Simulation summary

At the DFT-PBE level, the (10-10) facet of wurtzite SiC (10.7 Å film, hydrogen-capped) shows an excess energy per unit surface area vs. the bulk and free H2 molecules of -0.059 J m-2. At the DFT-r2SCAN level, the (10-10) facet of 4H-Ge (6.9 Å film, hydrogen-capped) shows an excess energy per unit surface area vs. the bulk and free H2 molecules of 0.303 J m-2. According to DFT-PBEsol, the (100) surface of SiGe (Imm2) (7.9 Å film, hydrogen-capped) has an excess energy per unit surface area vs. the bulk and free H2 molecules of 0.265 J m-2. According to PET-OMat-S (machine-learned potential), the (111) facet of diamond cubic Si (12.6 Å film, hydrogen-capped) has an excess energy per unit surface area vs. the bulk and free H2 molecules of 0.063 J m-2.